Q: What does MS-B86bl give for the (10-11) surface of Fe3SnGe (space group R-3m) (17.0 Å film) (remark: doubtful: it includes the strain energy of another functional's geometry)?
A: The surface energy σ is 1.4 J/m².

Q: What does r²SCAN+SOC give for AgCu2AuSn2 (space group Cmcm)?
A: The DOS within ~0.4 eV of E_F is 0.308 states/eV per atom.

Task: estimate the DFT (PBEsol) result for a tetragonal LaO4V(100) slab (space group P4/nbm) (thickness t = 8.6 Å).
Answer: EA 4.2 eV

Q: What does r2SCAN meta-GGA give for tetragonal Al3Mn4Zn (space group I4/mmm)?
A: The calculated density is 5.607 g/cm3, the mean NN distance is 2.656 Å, the a is 5.442 Å, the unit cell dimension c is 7.322 Å, the average bond length from Al to its 12 closest atoms is 2.677 Å and the average bond length from Zn to its 12 closest atoms is 2.677 Å.

Task: estimate the DFT-LDA result for hexagonal AlHPRb (space group P63mc) (remark: doubtful: it includes the strain energy of another functional's geometry).
Answer: formation enthalpy -0.5 eV atom⁻¹

Q: What does HISS give for substitutional lithium on the gallium site (site 2 of 2) in monoclinic GaPd2Sr (space group C2/m) (site fraction 1/9)?
A: The DOS within ~0.4 eV of E_F is 0.317 states/eV per atom.

Q: What does MACE-MPA-0 (machine-learned potential) give for Zr3Ti3GaBi2 (space group P-62m)?
A: The elastic stiffness c44 is 83.73 GPa, the maximum phonon frequency at Γ (simulation cell) is 236.1 1/cm, the VRH Poisson's ratio is 0.273, the v_L (polycrystal) is 4.950 km s⁻¹, the polycrystalline transverse sound velocity is 2.768 km s⁻¹ and the Debye temperature from elastic wave velocities is 333.8 K.

Q: What does HSE06 hybrid DFT give for the (100) surface of ZnP2 (space group Pna21) (18.4 Å film)?
A: The E_vac − E_VBM is 5.4 eV.

Q: What does GAM give for LaYCd6 (space group P4/mmm)?
A: The mean atomic volume is 26 Å3/atom.

Q: What does mBEEF give for cubic CrPt7 (space group Fm-3m)?
A: The DOS within ~0.4 eV of E_F is 1.206 states/eV per atom, the spin polarization near E_F is 24.20 % and the largest on-site spin moment is 3.431 Bohr magnetons.

Q: What does r2SCAN meta-GGA give for an orthorhombic BrMnSbSe2(001) slab (space group Pnma) (thickness t = 12.7 Å) (remark: not the ground state)?
A: The largest on-site spin moment is 4.548 Bohr magnetons.

Task: estimate the r2SCAN meta-GGA result for V substituting for Ta in TiTaW6 (space group P4/mmm) (1 in 4).
Answer: a 4.479 Å, unit cell dimension c 6.338 Å, average bond length at the dopant site (8 nearest neighbors) 2.715 Å and change in cell volume per atom -0.849 %